Computed values

Crystal, Symmetry, Method, Remark, Mixing energy relative to Ni3In and Co3In in the Pm-3m structure [meV per atom]
CoNi5In2, I4/mmm, r²SCAN, doubtful: it includes the strain energy of another functional's geometry, 9.849